Calculated properties

We ran r²SCAN+rVV10 on a w-Al₀.₆₇Sc₀.₃₃N(0001) capacitor (Mo(110) electrodes, shorted, V = 0) (8 cation planes thick, ordered alloy with zigzag chains of the rarer cation, bcc Mo strained to fit the film, abrupt single-domain model, with 1/3 N added for each outermost cation at its top interface, polarized away from the top interface) (remark: not checked against measurements; an electrode reconstructed) and found that its out-of-plane internal field E_int in the film (positive if parallel to the polarization) is 1.4 MV/cm.
We ran PBEsol on r²SCAN+rVV10 geometries on a polar Pca2_1 ZrO₂(001) slab between the W faces of two WN(0001) electrodes shorted together (8 cation planes thick, NiAs-type WN strained to fit the film, abrupt single-domain model, polarization counted from cubic fluorite) (remark: not checked against measurements; the electrode is strained by up to 6.8%) and found that its out-of-plane internal field E_int in the film (positive if parallel to the polarization) is 1.1 MV/cm.
We ran TASK on r²SCAN+rVV10 geometries on a shorted capacitor of polar (Pca21) ZrO2 (001) between Ti-ended TiN(111) electrodes (8 cation planes thick, rock-salt TiN strained to fit the film, abrupt single-domain model, polarization counted from cubic fluorite, with 1/2 O added for each outermost cation at its top interface, polarized toward the top interface) (remark: not checked against measurements) and found that its out-of-plane internal field E_int in the film (positive if parallel to the polarization) is -3.7 MV/cm.
We ran LDA on r²SCAN+rVV10 geometries on a shorted capacitor of wurtzite AlN (0001) between Pt(111) electrodes (8 cation planes thick, fcc Pt strained to fit the film, abrupt single-domain model, with 1/3 N removed and 1/3 O added for each outermost cation at its top interface, polarized away from the top interface) (remark: not checked against measurements; an electrode reconstructed) and found that its out-of-plane internal field E_int in the film (positive if parallel to the polarization) is 0.5 MV/cm.
When an MFM capacitor at V = 0 (film: Pca21 Hf₀.₅Zr₀.₅O₂ (111), both electrodes: Ru (0001)) (6 cation planes thick, ordered alloy, hcp Ru strained to fit the film, abrupt single-domain model, polarization counted from cubic fluorite, with Mo in place of all the outermost cations and 1 O added for each outermost cation at its top interface, polarized away from the top interface) is calculated with TASK on r²SCAN+rVV10 geometries (remark: not checked against measurements), the out-of-plane internal field E_int in the film (positive if parallel to the polarization) is -3.3 MV/cm.
We ran TASK on r²SCAN+rVV10 geometries on a short-circuited W(001)/Hf₀.₅Zr₀.₅O₂(001)/W(001) capacitor with the film in the ferroelectric Pca2_1 phase (8 cation planes thick, ordered alloy, bcc W strained to fit the film, abrupt single-domain model, polarization counted from cubic fluorite) (remark: not checked against measurements; the electrode is strained by up to 5.2%) and found that its out-of-plane internal field E_int in the film (positive if parallel to the polarization) is 1.9 MV/cm.
When a polar Pca2_1 HfO₂(001) slab between the C faces of two TaC(111) electrodes shorted together (8 cation planes thick, rock-salt TaC strained to fit the film, single domain, polarization counted from cubic fluorite) is calculated with PBEsol on r²SCAN+rVV10 geometries (remark: not checked against measurements; an electrode reconstructed; an interface reacted), the out-of-plane internal field E_int in the film (positive if parallel to the polarization) is 4.8 MV/cm.
We ran r²SCAN+rVV10 on a shorted thin-film capacitor of wurtzite-structured Al₀.₈₆B₀.₁₄N(0001) with N-terminated VN(111) as top and bottom electrodes (8 cation planes thick, ordered alloy with zigzag chains of the rarer cation, rock-salt VN strained to fit the film, single domain) (remark: not checked against measurements; an electrode reconstructed; an interface reacted; sensitive to spin) and found that its out-of-plane internal field E_int in the film (positive if parallel to the polarization) is -1.0 MV/cm.
When a HfO₂(001) thin-film capacitor (polar Pca21 phase, NiO₂-terminated LaNiO₃(001) electrodes, short-circuited) (8 cation planes thick, cubic perovskite LaNiO3 strained to fit the film, abrupt single-domain model, polarization counted from cubic fluorite) is calculated with self-consistent HSE06 on r²SCAN+rVV10 geometries (remark: not checked against measurements; the electrode is strained by up to 6.6%; an electrode reconstructed; sensitive to spin; a band edge is near the Fermi level in r2SCAN+rVV10, so carriers may spill into the film; a hybrid is unreliable in the metal), the out-of-plane internal field E_int in the film (positive if parallel to the polarization) is -1.5 MV/cm.
We ran LDA on r²SCAN+rVV10 geometries on a shorted capacitor of polar (Pca21) ZrO2 (001) between W(110) electrodes (8 cation planes thick, bcc W strained to fit the film, abrupt single-domain model, polarization counted from cubic fluorite, with 1/2 O removed and 1/2 F added for each outermost cation at its top interface, polarized away from the top interface) (remark: not checked against measurements) and found that its out-of-plane internal field E_int in the film (positive if parallel to the polarization) is 2.7 MV/cm.
When a polar Pca2_1 Hf₀.₅Zr₀.₅O₂(001) slab between the Ti faces of two TiN(111) electrodes shorted together (8 cation planes thick, ordered alloy, rock-salt TiN strained to fit the film, abrupt single-domain model, polarization counted from cubic fluorite, with Pt in place of the metal of the electrode's first plane at its top interface, polarized away from the top interface) is calculated with TASK on r²SCAN+rVV10 geometries (remark: not checked against measurements; an electrode reconstructed; the film became distorted at an interface), the out-of-plane internal field E_int in the film (positive if parallel to the polarization) is -12.9 MV/cm.
We ran RPBE on r²SCAN+rVV10 geometries on a short-circuited Ir(111)/Hf₀.₅Zr₀.₅O₂(111)/Ir(111) capacitor with the film in the ferroelectric Pca2_1 phase (6 cation planes thick, ordered alloy, fcc Ir strained to fit the film, abrupt single-domain model, polarization counted from cubic fluorite, with 1 O added for each outermost cation at its top interface, polarized away from the top interface) (remark: not checked against measurements) and found that its out-of-plane internal field E_int in the film (positive if parallel to the polarization) is -5.5 MV/cm.